{"compound": "TS for Hf-O bond breaking by H2O in the Hf(OH)3-OHf(OH)3 cluster model of HfO2, in water", "system": "6 further explicit waters, in pure water, hydrolysis; at this point: Hf-O breaks", "method": "B3LYP-D4/C-PCM", "Hf-O distance (bond to the leaving group) [Å]": 3.009, "magnitude of the imaginary frequency [cm-1]": 83}